DFT results

RaNb₂O₃(PO₄)₂ (R3̄c)
functional: HSE06
magnetic moment: 0.0 μB per atom

delafossite cuprous chromite, temperature: 300, mass of: O, mass: 27.0
functional: Boltzmann equation in r2SCAN+U, with O's mass set to 27
mean width of the phonons, as a share of their frequency, at 300 K by the Boltzmann equation in r2SCAN+U, with one element's mass changed: 0.90 %
share of the lattice thermal conductivity that is tunnelling between modes at 300 K by the Boltzmann equation in r2SCAN+U, with one element's mass changed: 0.23 %
share of the heat-carrying phonons' scattering that is by four-phonon collisions at 300 K by the Boltzmann equation in r2SCAN+U, with one element's mass changed: 14.3 %
free path beyond which half of the heat is carried at 300 K by the Boltzmann equation in r2SCAN+U, with one element's mass changed: 57.7 nm